Ta4MoC5 (space group C2/m, no. 12) was studied in PET-OMAD-S (machine-learned potential), where its E_form equals -0.53 eV/atom. RhSe2 (space group P63/mmc, no. 194) was studied in optB86b-vdW (remark: doubtful: it includes the strain energy of another functional's geometry), where its E_form equals -0.15 eV/atom.